Calculated properties

Sc4AuCu3 in P4/mmm (on the lattice of Sc4AuZn3) was studied in HSEsol, where its electronic DOS in a window of about ±0.2 eV centered on the Fermi energy equals 0.572 states/eV per atom.

PtGe2 in Pnnm ((001) plane strained biaxially by -1%) was studied in PET-OMAD-S (machine-learned potential), where its softest optical mode frequency at q = 0 (negative if unstable) equals 62.60 cm⁻¹.

Zn2HgSeTe2 in Imm2 (uniaxial [010] strain of +1%) was studied in r2SCAN meta-GGA, where its mean atomic volume equals 28.9 Å³/atom.

Within DFT-LDA, Rb2P2SO5 in Imm2 is found to have a hole effective mass m_h* harmonically averaged over directions of 1.840 m_0.

ScLuSi in I4/mmm was studied in r2SCAN meta-GGA, where its softest optical mode frequency at q = 0 (negative if unstable) equals 85.98 cm⁻¹.

Within PBEsol+D3(BJ), SiGeO4 in P1 (+0.5% biaxial strain in the (100) plane) is found to have a computed band gap E_g of 4.42 eV.

Cd5MgS3Se3 in P3m1 was studied in r2SCAN meta-GGA, where its effective mass of electrons equals 0.15 m_0.

Within HSE06 hybrid DFT, La2SbSe in C2/m is found to have a computed band gap E_g of 0.00 eV.